Relaxed structures from a DFT study of Ru substituting for Sc at the coincidence interface of Al3Sc(111) with two sheets of graphene

They can include metastable forms and reference structures, such as a clean host or a free molecule. Learned potentials proposed many of the starting structures, and made any amorphous part.

A periodic cell (Al81RuSc26), relaxed in r2SCAN+rVV10:
108
Lattice="12.2402 0 0 0 12.2402 0 0 0 12.2402" pbc="T T T"
Al 12.174 1.873 1.925
Al 10.23 12.171 1.925
Al 3.991 1.952 2.003
Al 8.118 1.966 1.997
Al 1.96 3.976 1.997
Al 6.055 4.011 2.01
Al 10.14 3.988 1.996
Al 4.014 6.045 2.016
Al 12.175 6.046 2.011
Al 8.095 6.052 2.01
Al 1.972 8.1 2.01
Al 6.061 8.092 2.016
Al 10.154 8.116 2.003
Al 4.007 10.134 2.011
Al 8.13 10.146 1.996
Al 12.197 10.183 1.964
Al 1.924 12.149 1.963
Al 6.06 12.172 2.011
Al 1.967 1.952 4.029
Al 6.058 1.967 4.05
Al 10.15 1.956 4.013
Sc 4.003 3.992 4.041
Sc 8.108 3.999 4.044
Sc 12.177 4.005 4.036
Al 10.138 6.049 4.05
Al 6.056 6.05 4.044
Sc 4.007 8.098 4.046
Sc 8.115 8.103 4.041
Al 1.972 10.133 4.045
Al 10.154 10.14 4.027
Sc 8.102 12.169 4.035
Al 1.978 6.045 4.051
Sc 12.181 8.084 4.058
Al 6.06 10.128 4.053
Sc 4.022 12.165 4.059
Sc 12.182 12.162 4.086
Al 4.014 1.967 6.093
Al 8.086 1.969 6.082
Al 12.17 1.978 6.076
Al 1.972 4.012 6.089
Al 6.05 4.005 6.086
Al 10.137 4.019 6.083
Al 4.009 6.052 6.092
Al 8.099 6.056 6.086
Al 12.18 6.054 6.09
Al 1.977 8.091 6.099
Al 6.055 8.098 6.092
Al 10.138 8.094 6.093
Al 4.016 10.129 6.099
Al 8.093 10.134 6.088
Al 12.174 10.131 6.096
Al 1.975 12.172 6.095
Al 6.053 12.167 6.09
Al 10.128 12.175 6.077
Al 1.962 1.97 8.147
Al 6.047 1.969 8.123
Al 10.124 1.983 8.118
Sc 4.009 4.003 8.141
Sc 8.086 4.021 8.124
Sc 12.171 4.018 8.123
Al 1.972 6.056 8.131
Al 6.05 6.057 8.137
Al 10.138 6.061 8.124
Sc 8.104 8.097 8.142
Sc 12.177 8.111 8.138
Al 6.051 10.135 8.129
Al 10.135 10.144 8.146
Sc 3.996 12.17 8.138
Sc 8.088 12.175 8.124
Sc 12.165 12.181 8.106
Sc 4.003 8.102 8.153
Al 1.959 10.147 8.168
Al 12.149 1.997 10.146
Al 10.108 12.199 10.145
Al 3.977 1.958 10.186
Al 8.086 1.98 10.162
Al 1.963 3.995 10.174
Al 6.048 4.02 10.174
Al 10.127 4.02 10.163
Al 4.015 6.051 10.176
Al 8.087 6.06 10.174
Al 12.171 6.066 10.163
Al 1.965 8.119 10.192
Al 6.054 8.091 10.176
Al 10.149 8.128 10.187
Al 3.987 10.141 10.192
Al 8.111 10.144 10.173
Al 6.04 12.175 10.164
Al 12.169 10.21 10.258
Al 1.897 12.177 10.258
Ru 11.912 0.191 11.866
Al 1.897 1.88 12.207
Al 6.043 1.977 12.207
Al 10.128 1.975 12.182
Sc 4 4.005 12.215
Sc 8.092 4.015 12.207
Sc 12.168 4.038 12.202
Al 1.976 6.048 12.211
Al 6.054 6.053 12.218
Al 10.129 6.063 12.206
Sc 4.02 8.086 12.22
Sc 8.1 8.107 12.214
Sc 12.181 8.056 12.221
Al 6.057 10.131 12.211
Al 1.917 10.19 12.237
Al 10.225 10.209 12.21
Sc 4.05 12.165 12.221
Sc 8.066 12.178 12.203

A periodic cell (Al54C64RuSc17), relaxed in r2SCAN+rVV10 with the first 44 atoms held:
136
Lattice="8.6554 4.9972 0 -8.6554 4.9972 0 0 0 22.6063" pbc="T T T"
C -0.731 1.244 16.466
C 2.155 1.244 16.472
C -2.894 2.493 16.453
C -0.009 2.493 16.47
C 1.433 2.492 16.475
C 4.319 2.493 16.47
C -5.058 3.741 16.466
C -2.172 3.741 16.467
C -0.73 3.742 16.472
C 2.155 3.742 16.477
C 3.598 3.743 16.466
C 6.482 3.743 16.467
C -7.221 4.992 16.475
C -4.337 4.991 16.477
C -2.893 4.991 16.479
C -0.01 4.992 16.477
C 1.433 4.992 16.479
C 4.319 4.992 16.453
C 5.761 4.992 16.453
C 8.646 4.992 16.477
C -5.058 6.242 16.475
C -2.172 6.242 16.477
C -0.73 6.241 16.475
C 2.155 6.242 16.467
C 3.598 6.241 16.453
C 6.482 6.241 16.453
C -2.894 7.49 16.472
C -0.008 7.489 16.477
C 1.434 7.49 16.472
C 4.319 7.49 16.453
C -0.73 8.739 16.479
C 2.155 8.739 16.47
Al -2.2 2.061 20.087
Al 0.738 2.064 20.078
Al -6.503 4.604 20.078
Al -0.728 4.604 20.079
Al 5.04 4.607 20.087
Al -5.081 7.057 20.078
Al -2.149 7.057 20.079
Al 0.686 7.061 20.079
Al 3.625 7.058 20.087
Sc -3.615 4.575 20.22
Sc 2.155 4.575 20.22
Sc 7.925 4.575 20.22
Al -0.736 1.254 2.311
Sc 2.149 1.254 2.302
Al -5.064 3.753 2.311
Al -2.185 3.754 2.306
Al 0.711 3.754 2.308
Al 3.59 3.753 2.31
Al 6.481 3.756 2.309
Al -3.622 6.246 2.307
Al 2.15 6.247 2.307
Sc -0.736 6.25 2.304
Sc 5.034 6.251 2.305
Al 0.702 8.754 2.307
Al -2.18 2.087 4.666
Al 0.705 2.087 4.665
Al 3.588 2.091 4.665
Al -6.506 4.59 4.666
Sc -3.622 4.589 4.677
Al -0.738 4.586 4.667
Sc 2.146 4.59 4.676
Al 5.03 4.589 4.668
Sc 7.917 4.586 4.678
Al -2.182 7.087 4.665
Al 0.707 7.089 4.664
Al 3.593 7.088 4.667
Sc -0.74 2.909 7.013
Sc 5.018 2.933 7.012
Al -2.186 5.419 7.026
Al 0.705 5.421 7.024
Al -0.739 7.929 7.027
Sc 2.158 7.931 7.011
Al 0.677 0.404 7.062
Al -3.618 2.961 7.064
Al 2.138 2.96 7.061
Al -5.037 5.412 7.062
Al 3.556 5.413 7.064
Al 6.497 5.403 7.065
Ru -0.742 6.258 8.92
Sc 2.143 1.265 9.344
Sc 5.026 6.261 9.349
Al -0.743 1.201 9.493
Al -5.019 3.793 9.498
Al -2.16 3.841 9.47
Al 0.674 3.844 9.469
Al 3.531 3.792 9.496
Al -3.546 6.24 9.461
Al 2.061 6.242 9.463
Al -2.123 8.695 9.462
Al 0.646 8.697 9.462
C 0.082 0.105 13.127
C -2.08 1.355 13.115
C 0.803 1.355 13.117
C 2.246 1.355 13.109
C -4.246 2.606 13.116
C -1.359 2.604 13.122
C 0.082 2.605 13.123
C 2.968 2.605 13.117
C 4.411 2.604 13.123
C -6.41 3.853 13.126
C -3.524 3.854 13.123
C -2.081 3.854 13.124
C 0.804 3.854 13.126
C 2.246 3.854 13.126
C 5.132 3.853 13.122
C 6.574 3.853 13.126
C -5.687 5.102 13.117
C -4.245 5.103 13.124
C -1.359 5.103 13.129
C 0.082 5.104 13.131
C 2.967 5.102 13.126
C 4.409 5.102 13.115
C 7.296 5.102 13.125
C -3.523 6.352 13.124
C -2.08 6.352 13.13
C 0.803 6.352 13.132
C 2.245 6.352 13.128
C 5.131 6.352 13.106
C -1.36 7.6 13.131
C 0.082 7.601 13.132
C 2.967 7.601 13.124
C 0.803 8.85 13.129
Al 0.731 0.43 22.517
Al -3.618 2.888 22.52
Al 2.151 2.888 22.519
Al -5.082 5.427 22.517
Al -2.154 5.426 22.517
Al 0.69 5.426 22.518
Al 3.616 5.428 22.518
Al 6.459 5.426 22.519
Al -0.734 7.885 22.519
Sc -0.732 2.917 22.585
Sc 5.038 2.914 22.585
Sc 2.151 7.912 22.584

A periodic cell (Al54C64RuSc17), relaxed in r2SCAN+rVV10 with the first 44 atoms held:
136
Lattice="8.6554 4.9972 0 -8.6554 4.9972 0 0 0 22.6063" pbc="T T T"
C -0.731 1.244 16.466
C 2.155 1.244 16.472
C -2.894 2.493 16.453
C -0.009 2.493 16.47
C 1.433 2.492 16.475
C 4.319 2.493 16.47
C -5.058 3.741 16.466
C -2.172 3.741 16.467
C -0.73 3.742 16.472
C 2.155 3.742 16.477
C 3.598 3.743 16.466
C 6.482 3.743 16.467
C -7.221 4.992 16.475
C -4.337 4.991 16.477
C -2.893 4.991 16.479
C -0.01 4.992 16.477
C 1.433 4.992 16.479
C 4.319 4.992 16.453
C 5.761 4.992 16.453
C 8.646 4.992 16.477
C -5.058 6.242 16.475
C -2.172 6.242 16.477
C -0.73 6.241 16.475
C 2.155 6.242 16.467
C 3.598 6.241 16.453
C 6.482 6.241 16.453
C -2.894 7.49 16.472
C -0.008 7.489 16.477
C 1.434 7.49 16.472
C 4.319 7.49 16.453
C -0.73 8.739 16.479
C 2.155 8.739 16.47
Al -2.2 2.061 20.087
Al 0.738 2.064 20.078
Al -6.503 4.604 20.078
Al -0.728 4.604 20.079
Al 5.04 4.607 20.087
Al -5.081 7.057 20.078
Al -2.149 7.057 20.079
Al 0.686 7.061 20.079
Al 3.625 7.058 20.087
Sc -3.615 4.575 20.22
Sc 2.155 4.575 20.22
Sc 7.925 4.575 20.22
Sc 2.15 1.249 2.314
Al -0.738 1.254 2.313
Al -5.068 3.751 2.32
Al -2.181 3.756 2.314
Al 0.71 3.753 2.315
Al 3.587 3.753 2.314
Al 6.477 3.756 2.315
Al -3.618 6.25 2.314
Sc -0.732 6.254 2.314
Al 2.149 6.256 2.319
Sc 5.03 6.255 2.314
Al 0.71 8.749 2.319
Al -2.199 2.084 4.69
Al 0.721 2.079 4.691
Al 3.576 2.078 4.69
Al -6.508 4.574 4.673
Sc -3.61 4.598 4.679
Al -0.733 4.609 4.692
Sc 2.147 4.574 4.679
Al 5.028 4.609 4.692
Sc 7.904 4.599 4.678
Al -2.161 7.081 4.69
Al 0.717 7.097 4.672
Al 3.576 7.096 4.671
Ru 2.146 7.918 6.644
Sc -0.741 2.926 7
Sc 5.034 2.926 6.998
Al -3.717 2.93 7.069
Al 2.146 2.971 7.079
Al -7.907 5.34 7.068
Al -5.111 5.343 7.069
Al -2.22 5.401 7.079
Al 6.512 5.402 7.078
Al 0.75 5.502 7.069
Al 3.542 5.503 7.068
Al -0.645 7.925 7.067
Al -0.715 1.228 9.438
Sc 2.146 1.316 9.438
Al -5.14 3.715 9.365
Al 0.722 3.797 9.445
Al 3.566 3.799 9.443
Al -3.648 6.226 9.449
Sc -0.787 6.231 9.436
Sc 5.078 6.232 9.438
Al 2.146 6.34 9.37
Al 0.777 8.714 9.369
Al -2.137 8.754 9.449
Al -2.227 3.758 9.452
C 0.14 0.184 13.096
C -2.021 1.434 13.084
C 0.862 1.433 13.082
C 2.305 1.434 13.073
C -4.187 2.685 13.079
C -1.3 2.683 13.092
C 0.141 2.684 13.093
C 3.028 2.684 13.085
C 4.47 2.683 13.094
C -6.351 3.931 13.091
C -3.464 3.933 13.089
C -2.023 3.932 13.094
C 0.863 3.932 13.1
C 2.305 3.933 13.097
C 5.191 3.931 13.094
C 6.633 3.933 13.104
C -5.628 5.18 13.08
C -4.186 5.182 13.09
C -1.301 5.181 13.099
C 0.142 5.181 13.104
C 3.026 5.181 13.092
C 4.468 5.18 13.081
C 7.355 5.181 13.098
C -3.465 6.431 13.097
C -2.023 6.431 13.102
C 0.863 6.431 13.103
C 2.305 6.431 13.096
C 5.191 6.431 13.07
C -1.301 7.68 13.107
C 0.141 7.68 13.105
C 3.026 7.68 13.09
C 0.863 8.929 13.099
Al 0.734 0.435 22.52
Al -3.618 2.887 22.525
Al 2.152 2.888 22.523
Al -5.083 5.43 22.521
Al -2.153 5.429 22.521
Al 0.685 5.428 22.52
Al 3.618 5.428 22.522
Al 6.458 5.427 22.523
Al -0.735 7.883 22.524
Sc -0.733 2.917 22.589
Sc 5.038 2.916 22.59
Sc 2.152 7.914 22.588

A periodic cell (Al54C64Sc18), relaxed in r2SCAN+rVV10 with the first 44 atoms held:
136
Lattice="8.6554 4.9972 0 -8.6554 4.9972 0 0 0 22.6063" pbc="T T T"
C -0.731 1.244 16.466
C 2.155 1.244 16.472
C -2.894 2.493 16.453
C -0.009 2.493 16.47
C 1.433 2.492 16.475
C 4.319 2.493 16.47
C -5.058 3.741 16.466
C -2.172 3.741 16.467
C -0.73 3.742 16.472
C 2.155 3.742 16.477
C 3.598 3.743 16.466
C 6.482 3.743 16.467
C -7.221 4.992 16.475
C -4.337 4.991 16.477
C -2.893 4.991 16.479
C -0.01 4.992 16.477
C 1.433 4.992 16.479
C 4.319 4.992 16.453
C 5.761 4.992 16.453
C 8.646 4.992 16.477
C -5.058 6.242 16.475
C -2.172 6.242 16.477
C -0.73 6.241 16.475
C 2.155 6.242 16.467
C 3.598 6.241 16.453
C 6.482 6.241 16.453
C -2.894 7.49 16.472
C -0.008 7.489 16.477
C 1.434 7.49 16.472
C 4.319 7.49 16.453
C -0.73 8.739 16.479
C 2.155 8.739 16.47
Al -2.2 2.061 20.087
Al 0.738 2.064 20.078
Al -6.503 4.604 20.078
Al -0.728 4.604 20.079
Al 5.04 4.607 20.087
Al -5.081 7.057 20.078
Al -2.149 7.057 20.079
Al 0.686 7.061 20.079
Al 3.625 7.058 20.087
Sc -3.615 4.575 20.22
Sc 2.155 4.575 20.22
Sc 7.925 4.575 20.22
Al -0.735 1.254 2.307
Sc 2.15 1.254 2.302
Al -5.063 3.754 2.308
Al -2.181 3.755 2.307
Al 0.708 3.754 2.308
Al 3.589 3.754 2.307
Al 6.478 3.754 2.308
Al -3.621 6.251 2.307
Sc -0.735 6.252 2.302
Al 2.15 6.252 2.307
Sc 5.035 6.252 2.302
Al 0.704 8.752 2.306
Al -2.18 2.091 4.667
Al 0.708 2.09 4.668
Al 3.59 2.091 4.667
Al -6.508 4.591 4.668
Sc -3.623 4.59 4.673
Al -0.737 4.591 4.668
Sc 2.148 4.59 4.673
Al 5.033 4.59 4.668
Sc 7.918 4.59 4.673
Al -2.177 7.087 4.668
Al 0.705 7.088 4.667
Al 3.593 7.087 4.668
Sc -0.74 2.929 7.002
Sc 5.031 2.928 7.002
Sc 2.145 7.926 7.001
Al 0.681 0.417 7.063
Al -3.624 2.957 7.063
Al 2.146 2.957 7.063
Al -5.047 5.415 7.063
Al -2.204 5.414 7.064
Al 0.724 5.415 7.064
Al 3.566 5.414 7.063
Al 6.494 5.415 7.064
Al -0.739 7.954 7.063
Sc 2.143 1.27 9.361
Sc -0.742 6.266 9.361
Sc 5.028 6.267 9.361
Al -0.742 1.239 9.496
Al -5.043 3.781 9.496
Al -2.21 3.782 9.505
Al 0.727 3.782 9.505
Al 3.558 3.781 9.495
Al 6.497 3.783 9.501
Al -3.627 6.238 9.505
Al 2.144 6.238 9.502
Al 0.674 8.78 9.499
C 0.067 0.192 13.13
C -2.096 1.442 13.116
C 0.788 1.442 13.117
C 2.231 1.442 13.11
C -4.261 2.693 13.116
C -1.375 2.691 13.121
C 0.067 2.692 13.123
C 2.953 2.692 13.117
C 4.395 2.691 13.124
C -6.425 3.94 13.129
C -3.539 3.941 13.123
C -2.097 3.941 13.125
C 0.789 3.941 13.128
C 2.231 3.941 13.126
C 5.117 3.94 13.124
C 6.559 3.941 13.133
C -5.702 5.189 13.118
C -4.26 5.19 13.125
C -1.375 5.19 13.134
C 0.067 5.19 13.137
C 2.952 5.19 13.125
C 4.394 5.189 13.115
C 7.281 5.189 13.129
C -3.539 6.439 13.128
C -2.097 6.44 13.137
C 0.789 6.439 13.141
C 2.231 6.439 13.132
C 5.116 6.439 13.107
C -1.375 7.688 13.141
C 0.067 7.689 13.144
C 2.952 7.688 13.126
C 0.788 8.937 13.136
Al 0.732 0.431 22.517
Al -3.618 2.888 22.519
Al 2.152 2.887 22.518
Al -5.082 5.427 22.517
Al -2.153 5.428 22.518
Al 0.689 5.427 22.518
Al 3.616 5.428 22.518
Al 6.46 5.427 22.518
Al -0.733 7.884 22.518
Sc -0.733 2.916 22.58
Sc 5.037 2.916 22.58
Sc 2.152 7.913 22.579

A slab (Al54C64RuSc17), relaxed in r2SCAN+rVV10 with the first 44 atoms held:
136
Lattice="8.6554 4.9972 0 -8.6554 4.9972 0 0 0 32.02" pbc="T T F"
C -2.894 2.493 9.842
C 4.319 4.992 9.841
C 5.761 4.992 9.842
C 3.598 6.241 9.842
C 6.482 6.241 9.841
C 4.319 7.49 9.841
C -0.731 1.244 9.855
C 2.155 1.244 9.86
C -0.009 2.493 9.859
C 1.433 2.492 9.864
C 4.319 2.493 9.859
C -5.058 3.741 9.855
C -2.172 3.741 9.856
C -0.73 3.742 9.86
C 2.155 3.742 9.866
C 3.598 3.743 9.855
C 6.482 3.743 9.856
C -7.221 4.992 9.864
C -4.337 4.991 9.866
C -2.893 4.991 9.867
C -0.01 4.992 9.865
C 1.433 4.992 9.867
C 8.646 4.992 9.866
C -5.058 6.242 9.864
C -2.172 6.242 9.865
C -0.73 6.241 9.863
C 2.155 6.242 9.856
C -2.894 7.49 9.86
C -0.008 7.489 9.865
C 1.434 7.49 9.86
C -0.73 8.739 9.867
C 2.155 8.739 9.859
Al -2.2 2.061 13.476
Al 0.738 2.064 13.467
Al -6.503 4.604 13.467
Al -0.728 4.604 13.467
Al 5.04 4.607 13.476
Al -5.081 7.057 13.467
Al -2.149 7.057 13.467
Al 0.686 7.061 13.467
Al 3.625 7.058 13.476
Sc -3.615 4.575 13.609
Sc 2.155 4.575 13.609
Sc 7.925 4.575 13.609
C 0.097 0.133 6.482
C -2.067 1.382 6.48
C 0.817 1.382 6.481
C 2.261 1.382 6.482
C -4.231 2.631 6.48
C -1.346 2.631 6.481
C 0.097 2.631 6.481
C 2.981 2.631 6.481
C 4.425 2.631 6.481
C -6.395 3.881 6.481
C -3.51 3.88 6.481
C -2.067 3.881 6.481
C 0.817 3.88 6.482
C 2.261 3.881 6.482
C 5.145 3.88 6.48
C 6.588 3.881 6.481
C -5.674 5.13 6.481
C -4.231 5.13 6.482
C -1.346 5.13 6.481
C 0.097 5.13 6.482
C 2.981 5.13 6.48
C 4.425 5.13 6.48
C 7.309 5.13 6.481
C -3.51 6.379 6.482
C -2.067 6.379 6.482
C 0.817 6.379 6.481
C 2.261 6.379 6.481
C 5.145 6.379 6.479
C -1.346 7.628 6.481
C 0.097 7.629 6.482
C 2.981 7.628 6.48
C 0.817 8.878 6.481
Al 0.732 0.431 15.908
Al -3.617 2.889 15.911
Al 2.152 2.889 15.91
Al -5.081 5.427 15.908
Al -2.153 5.427 15.907
Al 0.691 5.427 15.908
Al 3.617 5.428 15.908
Al 6.46 5.427 15.909
Al -0.733 7.886 15.909
Sc -0.731 2.918 15.975
Sc 5.039 2.915 15.976
Sc 2.151 7.912 15.975
Al -0.734 1.255 18.309
Sc 2.151 1.255 18.3
Al -5.063 3.754 18.309
Al -2.183 3.755 18.305
Al 0.712 3.755 18.306
Al 3.591 3.754 18.308
Al 6.482 3.757 18.307
Al -3.62 6.247 18.306
Al 2.151 6.248 18.306
Sc -0.734 6.251 18.3
Sc 5.035 6.252 18.302
Al 0.703 8.755 18.306
Al -2.177 2.089 20.665
Al 0.707 2.09 20.663
Al 3.59 2.092 20.664
Al -6.505 4.59 20.665
Sc -3.62 4.59 20.679
Al -0.736 4.588 20.666
Sc 2.148 4.591 20.678
Al 5.032 4.59 20.667
Sc 7.919 4.588 20.681
Al -2.179 7.088 20.664
Al 0.708 7.09 20.664
Al 3.594 7.09 20.666
Sc -0.738 2.91 23.012
Sc 5.021 2.935 23.011
Al -2.181 5.422 23.027
Al 0.705 5.423 23.025
Al -0.737 7.929 23.028
Sc 2.16 7.933 23.012
Al 0.679 0.406 23.063
Al -3.616 2.963 23.065
Al 2.14 2.963 23.061
Al -5.034 5.413 23.063
Al 3.558 5.413 23.065
Al 6.501 5.404 23.066
Ru -0.739 6.26 24.923
Sc 2.145 1.267 25.334
Sc 5.03 6.263 25.339
Al -0.74 1.214 25.514
Al -5.024 3.791 25.52
Al -2.157 3.84 25.477
Al 0.676 3.841 25.477
Al 3.544 3.79 25.518
Al -3.547 6.245 25.465
Al 2.068 6.246 25.471
Al -2.125 8.699 25.469
Al 0.652 8.701 25.471

A slab (Al54C64RuSc17), relaxed in r2SCAN+rVV10 with the first 44 atoms held:
136
Lattice="8.6554 4.9972 0 -8.6554 4.9972 0 0 0 32.02" pbc="T T F"
C -2.894 2.493 9.842
C 4.319 4.992 9.841
C 5.761 4.992 9.842
C 3.598 6.241 9.842
C 6.482 6.241 9.841
C 4.319 7.49 9.841
C -0.731 1.244 9.855
C 2.155 1.244 9.86
C -0.009 2.493 9.859
C 1.433 2.492 9.864
C 4.319 2.493 9.859
C -5.058 3.741 9.855
C -2.172 3.741 9.856
C -0.73 3.742 9.86
C 2.155 3.742 9.866
C 3.598 3.743 9.855
C 6.482 3.743 9.856
C -7.221 4.992 9.864
C -4.337 4.991 9.866
C -2.893 4.991 9.867
C -0.01 4.992 9.865
C 1.433 4.992 9.867
C 8.646 4.992 9.866
C -5.058 6.242 9.864
C -2.172 6.242 9.865
C -0.73 6.241 9.863
C 2.155 6.242 9.856
C -2.894 7.49 9.86
C -0.008 7.489 9.865
C 1.434 7.49 9.86
C -0.73 8.739 9.867
C 2.155 8.739 9.859
Al -2.2 2.061 13.476
Al 0.738 2.064 13.467
Al -6.503 4.604 13.467
Al -0.728 4.604 13.467
Al 5.04 4.607 13.476
Al -5.081 7.057 13.467
Al -2.149 7.057 13.467
Al 0.686 7.061 13.467
Al 3.625 7.058 13.476
Sc -3.615 4.575 13.609
Sc 2.155 4.575 13.609
Sc 7.925 4.575 13.609
C -0.773 1.27 6.486
C 0.67 1.271 6.486
C -2.937 2.52 6.485
C -1.493 2.52 6.485
C 1.391 2.52 6.487
C 2.834 2.52 6.486
C -5.101 3.769 6.486
C -3.657 3.769 6.486
C -0.773 3.769 6.487
C 0.67 3.769 6.487
C 3.555 3.769 6.486
C 4.998 3.769 6.485
C -7.264 5.018 6.487
C -5.821 5.019 6.486
C -2.937 5.018 6.487
C -1.493 5.019 6.487
C 1.391 5.018 6.487
C 2.834 5.019 6.486
C 5.719 5.018 6.485
C 7.162 5.019 6.486
C -5.101 6.267 6.487
C -3.657 6.268 6.487
C -0.773 6.267 6.487
C 0.67 6.268 6.487
C 3.555 6.268 6.485
C 4.998 6.268 6.484
C -2.937 7.517 6.487
C -1.493 7.517 6.487
C 1.391 7.517 6.487
C 2.834 7.517 6.485
C -0.773 8.766 6.487
C 0.67 8.766 6.487
Al 0.735 0.435 15.906
Al -3.618 2.887 15.911
Al 2.153 2.888 15.909
Al -5.083 5.43 15.907
Al -2.153 5.429 15.907
Al 0.685 5.428 15.905
Al 3.619 5.428 15.908
Al 6.458 5.427 15.908
Al -0.734 7.882 15.91
Sc -0.733 2.917 15.974
Sc 5.038 2.916 15.975
Sc 2.152 7.914 15.973
Sc 2.151 1.248 18.303
Al -0.737 1.254 18.302
Al -5.067 3.751 18.31
Al -2.179 3.756 18.303
Al 0.71 3.753 18.305
Al 3.589 3.753 18.304
Al 6.477 3.755 18.304
Al -3.617 6.25 18.303
Sc -0.73 6.254 18.302
Al 2.15 6.256 18.308
Sc 5.031 6.254 18.303
Al 0.711 8.748 18.309
Al -2.197 2.084 20.677
Al 0.722 2.078 20.678
Al 3.577 2.078 20.677
Al -6.507 4.571 20.663
Sc -3.608 4.598 20.665
Al -0.732 4.608 20.678
Sc 2.149 4.572 20.666
Al 5.029 4.607 20.678
Sc 7.904 4.599 20.664
Al -2.159 7.081 20.677
Al 0.721 7.098 20.663
Al 3.577 7.096 20.659
Ru 2.157 7.915 22.642
Al -3.713 2.932 23.048
Sc -0.74 2.926 22.99
Sc 5.034 2.926 22.989
Al -7.909 5.341 23.049
Al -5.107 5.343 23.049
Al 0.753 5.498 23.049
Al 3.543 5.499 23.047
Al -0.646 7.927 23.048
Al 2.147 2.976 23.062
Al -2.221 5.399 23.061
Al 6.518 5.399 23.061
Al -0.716 1.234 25.445
Sc 2.146 1.313 25.385
Al -5.135 3.718 25.356
Al 0.721 3.793 25.445
Al 3.571 3.795 25.45
Al -3.644 6.23 25.446
Sc -0.783 6.233 25.384
Sc 5.077 6.233 25.384
Al 2.147 6.337 25.355
Al 0.775 8.716 25.357
Al -2.22 3.758 25.451
Al -2.143 8.754 25.453

A slab (Al54C64Sc18), relaxed in r2SCAN+rVV10 with the first 44 atoms held:
136
Lattice="8.6554 4.9972 0 -8.6554 4.9972 0 0 0 32.02" pbc="T T F"
C -2.894 2.493 9.842
C 4.319 4.992 9.841
C 5.761 4.992 9.842
C 3.598 6.241 9.842
C 6.482 6.241 9.841
C 4.319 7.49 9.841
C -0.731 1.244 9.855
C 2.155 1.244 9.86
C -0.009 2.493 9.859
C 1.433 2.492 9.864
C 4.319 2.493 9.859
C -5.058 3.741 9.855
C -2.172 3.741 9.856
C -0.73 3.742 9.86
C 2.155 3.742 9.866
C 3.598 3.743 9.855
C 6.482 3.743 9.856
C -7.221 4.992 9.864
C -4.337 4.991 9.866
C -2.893 4.991 9.867
C -0.01 4.992 9.865
C 1.433 4.992 9.867
C 8.646 4.992 9.866
C -5.058 6.242 9.864
C -2.172 6.242 9.865
C -0.73 6.241 9.863
C 2.155 6.242 9.856
C -2.894 7.49 9.86
C -0.008 7.489 9.865
C 1.434 7.49 9.86
C -0.73 8.739 9.867
C 2.155 8.739 9.859
Al -2.2 2.061 13.476
Al 0.738 2.064 13.467
Al -6.503 4.604 13.467
Al -0.728 4.604 13.467
Al 5.04 4.607 13.476
Al -5.081 7.057 13.467
Al -2.149 7.057 13.467
Al 0.686 7.061 13.467
Al 3.625 7.058 13.476
Sc -3.615 4.575 13.609
Sc 2.155 4.575 13.609
Sc 7.925 4.575 13.609
C -0.813 1.127 6.481
C 0.63 1.127 6.481
C -2.977 2.376 6.48
C -1.534 2.377 6.48
C 1.35 2.376 6.481
C 2.794 2.376 6.481
C -5.141 3.625 6.481
C -3.698 3.626 6.48
C -0.813 3.625 6.481
C 0.63 3.626 6.481
C 3.514 3.625 6.481
C 4.958 3.626 6.48
C -7.305 4.875 6.481
C -5.862 4.875 6.481
C -2.977 4.875 6.481
C -1.534 4.875 6.481
C 1.351 4.875 6.482
C 2.794 4.875 6.481
C 5.678 4.875 6.48
C 7.121 4.875 6.481
C -5.141 6.124 6.481
C -3.698 6.124 6.481
C -0.813 6.124 6.482
C 0.63 6.124 6.481
C 3.514 6.124 6.48
C 4.958 6.124 6.479
C -2.977 7.373 6.481
C -1.534 7.374 6.481
C 1.35 7.373 6.481
C 2.794 7.374 6.48
C -0.813 8.622 6.481
C 0.63 8.623 6.481
Al 0.732 0.431 15.909
Al -3.618 2.888 15.911
Al 2.152 2.887 15.91
Al -5.082 5.427 15.909
Al -2.153 5.428 15.909
Al 0.689 5.427 15.909
Al 3.617 5.428 15.91
Al 6.46 5.427 15.91
Al -0.733 7.884 15.91
Sc -0.732 2.916 15.972
Sc 5.037 2.916 15.972
Sc 2.152 7.913 15.972
Al -0.735 1.254 18.308
Sc 2.151 1.254 18.301
Al -5.062 3.753 18.309
Al -2.18 3.754 18.308
Al 0.709 3.753 18.309
Al 3.59 3.754 18.308
Al 6.478 3.753 18.309
Al -3.62 6.251 18.307
Sc -0.735 6.251 18.301
Al 2.15 6.251 18.307
Sc 5.036 6.251 18.302
Al 0.705 8.751 18.307
Al -2.179 2.09 20.669
Al 0.709 2.09 20.67
Al 3.591 2.091 20.669
Al -6.507 4.589 20.67
Sc -3.622 4.59 20.677
Al -0.737 4.589 20.67
Sc 2.148 4.59 20.677
Al 5.034 4.589 20.67
Sc 7.919 4.59 20.677
Al -2.177 7.087 20.67
Al 0.706 7.088 20.669
Al 3.594 7.087 20.67
Sc -0.738 2.928 23.008
Sc 5.032 2.927 23.008
Sc 2.147 7.925 23.008
Al 0.681 0.415 23.068
Al -3.623 2.957 23.067
Al 2.147 2.957 23.067
Al -5.045 5.413 23.068
Al -2.204 5.412 23.068
Al 0.726 5.413 23.068
Al 3.566 5.412 23.068
Al 6.496 5.413 23.068
Al -0.738 7.954 23.067
Sc 2.144 1.268 25.352
Sc -0.741 6.266 25.352
Sc 5.029 6.266 25.352
Al -0.74 1.243 25.521
Al -5.045 3.779 25.52
Al -2.206 3.779 25.52
Al 0.725 3.779 25.52
Al 3.564 3.779 25.52
Al 6.495 3.779 25.52
Al -3.626 6.24 25.521
Al 2.145 6.24 25.521
Al 0.679 8.776 25.52
